DFT results

Calculations on the reaction O-H* + MgCp2 → O-Mg(C5H5)* + CpH (first ligand exchange) on OH-functionalized amorphous SiO₂ (4.1 groups/nm²) (1.45 nm² cell) with HSE06-D3(BJ)//r2SCAN+rVV10 with a ωB97M-V cluster correction (remark: r2SCAN+rVV10 missed its lab check on barriers; a higher saddle may lie on the way; one patch of a glass that a learned potential made; the reference surface relaxed to a lower form) yield an activation barrier (from the adsorbed state) of 0.26 eV, a transition-state energy (relative to the separated reactants) of -0.85 eV, a reverse barrier (from the adsorbed products) of 0.81 eV and an overall barrier (largest rise from any state to a later one, desorption included) of 0.70 eV.
With rev-vdW-DF2//r2SCAN+rVV10, we obtain for the etch step *GaBr + HBr(g) → *GaBr-Br + H (on 1 P), where Br is shared with Ga (HBr splitting its H-Br bond; once the site has reacted with 1 HBr) on unpassivated GaP(110) surface (1.25 nm² cell) (remark: not checked against measurements; a barrierless path may exist; a higher saddle may lie on the way; the saddle covers only a later part of the step) an activation barrier (from the start of the path) of 0.87 eV and a transition-state energy (relative to the separated reactants) of -0.72 eV.